First-principles data

crystal & case & theory & remark & result \\
\hline
AlCl* on Al/Cu-terminated θ-CuAl2(101) & - & detailed balance with unit sticking on RPBE//rev-vdW-DF2 & the same calculation in rev-vdW-DF2 missed its lab check on binding energies & log10 of the desorption rate constant in s⁻¹ (200 °C) -1.7; log10 of the desorption rate constant in s⁻¹ (300 °C) 1.3; log10 of the desorption rate constant in s⁻¹ (400 °C) 3.3 \\
gaseous Sn(NMe2) & name: (dimethylamido)tin & binary-encounter-Bethe (BEB) theory on G0W0 levels//ωB97X-D3(BJ) & not checked against measurements & total electron-impact ionization cross section at 50 eV 13.5 Å²; total electron-impact ionization cross section at 70 eV 13.6 Å²; total electron-impact ionization cross section at 100 eV 12.8 Å²; total electron-impact ionization cross section at 200 eV 9.65 Å²; total electron-impact ionization cross section at 500 eV 5.47 Å²; total electron-impact ionization cross section at 1000 eV 3.27 Å² \\
fluorinated wurtzite ZnO(10-10), with 11.9 F per nm² & surface F atom (bonded to Zn, and to Ga of the adsorbate; 0.3 Å below the adsorbate-free surface's top heavy atom) beside reacted GaMe3 (split into C2H6Ga (on F and O) and CH3 (on Zn)), coverage 0.75 per nm² & r2SCAN on r2SCAN+rVV10 geometries & the surface is metastable, as it has a lower form; other products may be lower & Bader charge of F (ground state) -0.77 e; Bader charge of F (with the core hole, counting its charge) -0.03 e \\
the reaction TiCpCl3* + SiH3* → TiCpCl2* + SiH3Cl* on Si/Ti-terminated Ti5Si3(0001) & - & harmonic transition-state theory on RPBE//rev-vdW-DF2 & the program warned about an electronic state; an adsorbate's ring lies on the surface, and has nearly left its metal & log10 of the backward rate constant in s⁻¹ (300 °C, per site at unit coverages) -12.7 \\